{"formula": "amorphous InGaZnO4 (a-InGaZnO4)", "case": "O atom (bonded to 2 In and 1 Zn; 3.02 Å from the defect) at an O vacancy holding one H (charge -1; as H on metal; the missing O was bonded to 2 In and 2 Zn; nearest metals In at 2.0 Å, Zn at 2.0 Å, In at 2.5 Å, Zn at 2.8 Å and Ga at 3.6 Å)", "xc": "LAK on r2SCAN geometries", "remark": "such values missed their lab check; a learned potential made the glass; it may ionize in a larger cell; metals trap two of the electrons, and in HSE06 such forms are almost never as stable as charge +1", "C_Q(¹⁷O) [MHz]": 3.63}